Computed values

At the DFT (r2SCAN) level, MgNi$_2$Zn$_3$ in P6/mmm, no. 191 (constrained to the MgPd$_2$Zn$_3$ lattice) shows a mean distance to the nearest neighbour of 2.625 Å and a mean distance from the Ni site to its 6 nearest neighbours of 2.596 Å.
According to DFT (r2SCAN), Rb$_3$TaSeTe$_3$ in R3m, no. 160 (constrained to the K$_3$TaSeTe$_3$ lattice) has a mean distance to the nearest neighbour of 2.811 Å and a mean distance from the Rb site to its 5 nearest neighbours of 3.531 Å.
According to DFT (r2SCAN), C49-titanium disilicide (+2% biaxial strain in (100), no Poisson relaxation) has a mean distance to the nearest neighbour of 2.516 Å, a shortest distance from Ti to its first shell of neighbours of 2.616 Å and a longest distance from Ti to its first shell of neighbours of 2.834 Å.
At the DFT (r2SCAN) level, Ca$_6$SnO$_8$ in Fm$\bar{3}$m, no. 225 (constrained to the Cd$_6$SnO$_8$ lattice) shows a mean distance to the nearest neighbour of 2.224 Å and a mean distance from the Ca site to its 6 nearest neighbours of 2.352 Å.
According to DFT (r2SCAN), barium calcium tantalate in P$\bar{3}$m1, no. 164 (sheared by +3% between the [1$\bar{1}$00] and [11$\bar{2}$0] axes) has a mean distance to the nearest neighbour of 2.171 Å, a shortest distance from Ca to its first shell of neighbours of 2.244 Å and a longest distance from Ca to its first shell of neighbours of 2.295 Å.
At the DFT (r2SCAN) level, mercury(II) molybdate in C2/c, no. 15 (+2.4% axial strain along [100] at fixed cross-section) shows a mean distance to the nearest neighbour of 1.855 Å, a shortest distance from O to its first shell of neighbours of 1.722 Å and a longest distance from O to its first shell of neighbours of 2.435 Å.
According to DFT (r2SCAN), Cd$_3$SnS$_4$ in P4/mmm, no. 123 (constrained to the Pb$_3$SnS$_4$ lattice) has a mean distance to the nearest neighbour of 2.804 Å and a mean distance from the Cd site to its 6 nearest neighbours of 2.946 Å.
At the DFT (r2SCAN) level, Pb$_5$SnS$_4$Se$_2$ in P$\bar{3}$m1, no. 164 (+2.4% biaxial strain in (11$\bar{2}$0), no Poisson relaxation) shows a mean distance to the nearest neighbour of 3.031 Å, a shortest distance from Se to its first shell of neighbours of 3.104 Å and a longest distance from Se to its first shell of neighbours of 3.133 Å.
According to DFT (r2SCAN), Sr$_2$MnO$_2$F$_2$ in I4/mmm, no. 139 (constrained to the Sr$_2$CuO$_2$F$_2$ lattice) has a mean distance to the nearest neighbour of 2.246 Å and a mean distance from the Mn site to its 4 nearest neighbours of 1.977 Å.
At the DFT (r2SCAN) level, platinum(II) sulfide in P4$_2$/mmc, no. 131 (sheared by +2.25% between the [001] and [100] axes) shows a mean distance to the nearest neighbour of 2.320 Å, a shortest distance from Pt to its first shell of neighbours of 2.319 Å and a longest distance from Pt to its first shell of neighbours of 2.325 Å.
At the DFT (r2SCAN) level, AuLiF$_6$ in R$\bar{3}$, no. 148 (remark: doubtful: two programs disagree under PBEsol) shows a mean distance to the nearest neighbour of 1.924 Å.
At the DFT (r2SCAN) level, YZn$_3$Ru$_2$ in Cmmm, no. 65 (constrained to the YZn$_3$Co$_2$ lattice) shows a mean distance to the nearest neighbour of 2.563 Å and a mean distance from the Ru site to its 8 nearest neighbours of 2.517 Å.
According to DFT (r2SCAN), Hg$_3$CdSe$_2$Te$_2$ in R3m, no. 160 (constrained to the Hg$_3$ZnSe$_2$Te$_2$ lattice) has a mean distance to the nearest neighbour of 2.674 Å and a mean distance from the Cd site to its 4 nearest neighbours of 2.694 Å.
According to DFT-PBEsol, ErInCu$_4$ in F$\bar{4}$3m, no. 216 (constrained to the ErAuCu$_4$ lattice) has a mean distance to the nearest neighbour of 2.614 Å and a mean distance from the In site to its 16 nearest neighbours of 2.935 Å.
According to DFT (r2SCAN), InRuAs in P$\bar{6}$2m, no. 189 (constrained to the MgRuAs lattice) has a mean distance to the nearest neighbour of 2.562 Å and a mean distance from the In site to its 11 nearest neighbours of 2.854 Å.
At the hybrid DFT (HSE06) level, silver aluminum sulfide in P4$_2$/m, no. 84 (constrained to the AgAlSe$_2$ lattice) shows a mean distance to the nearest neighbour of 2.311 Å and a mean distance from the S site to its 3 nearest neighbours of 2.320 Å.
At the DFT (r2SCAN) level, Th$_2$N$_2$Se in P$\bar{3}$m1, no. 164 (+2% axial strain along [1$\bar{1}$00] at fixed cross-section) shows a mean distance to the nearest neighbour of 2.520 Å, a shortest distance from Th to its first shell of neighbours of 2.357 Å and a longest distance from Th to its first shell of neighbours of 2.433 Å.
According to DFT (r2SCAN), Sc$_2$TeS in P6$_3$/mmc, no. 194 (constrained to the Y$_2$TeS lattice) has a mean distance to the nearest neighbour of 2.830 Å and a mean distance from the Sc site to its 3 nearest neighbours of 2.724 Å.
At the DFT (r2SCAN) level, Si$_3$Ge in Fm$\bar{3}$m, no. 225 (constrained to the Ga$_3$Ge lattice) shows a mean distance to the nearest neighbour of 2.886 Å and a mean distance from the Si site to its 8 nearest neighbours of 2.886 Å.
According to DFT (r2SCAN), CsKPdH$_2$ in I4mm, no. 107 (constrained to the RbKPdH$_2$ lattice) has a mean distance to the nearest neighbour of 2.151 Å and a mean distance from the Cs site to its 5 nearest neighbours of 2.950 Å.
According to DFT (r2SCAN), B20 cobalt monosilicide (+3% axial strain along [111] at fixed cross-section) has a mean distance to the nearest neighbour of 2.307 Å, a shortest distance from Co to its first shell of neighbours of 2.299 Å and a longest distance from Co to its first shell of neighbours of 2.771 Å.
At the DFT (r2SCAN) level, BaPt$_2$Zn$_2$ in I4/mmm, no. 139 (sheared by +2.25% between the [100] and [001] axes) shows a mean distance to the nearest neighbour of 2.728 Å, a shortest distance from Pt to its first shell of neighbours of 2.573 Å and a longest distance from Pt to its first shell of neighbours of 2.720 Å.
At the rVV10 level, ScHBr$_2$ in P6$_3$/mmc, no. 194 (constrained to the LuHBr$_2$ lattice) shows a mean distance to the nearest neighbour of 2.506 Å and a mean distance from the Sc site to its 3 nearest neighbours of 2.170 Å.
According to DFT (r2SCAN), MgNb$_2$Ti in P4/mmm, no. 123 (constrained to the MgZr$_2$Ti lattice) has a mean distance to the nearest neighbour of 2.997 Å and a mean distance from the Nb site to its 12 nearest neighbours of 3.136 Å.